First-principles data

compound	symmetry	case	functional	ΔV/V$_0$ at 10.5% tensile strain [%]	ΔV/V$_0$ at 11.1% tensile strain [%]	ΔV/V$_0$ at 12.5% tensile strain [%]	ΔV/V$_0$ at 15% tensile strain [%]
Ru	P63/mmc	ordered alloy with V on 1 of 16 Ru sites, neutral Ru15V cell of symmetry P-6m2, in tension along [0001], other stresses relaxed	r2SCAN meta-GGA	6.5	6.9	7.6	8.7